Computed values

* Ru(0001) slab with an ordered (2×2) overlayer of O adatoms in threefold hcp positions (¼ monolayer), surface Ru atom (bonded to 9 Ru, and to I of the adsorbate; 1.2 Å below the adsorbate-free surface's top heavy atom; one of 2 alike) beside intact adsorbed HfI4, θ = 0.99 nm⁻²: PBEsol ΔSCF on r2SCAN+rVV10 geometries (remark: its lab check passed, but had no case like this; partly dissociated, with a bond stretched by over 18%; a bond of the surface opens) Ru 3d5/2 core-electron binding energy (CEBE) from E$_F$ on a scale anchored to one measured line 279.62 eV, Ru 3d5/2 binding energy shift relative to the substrate peak -0.37 eV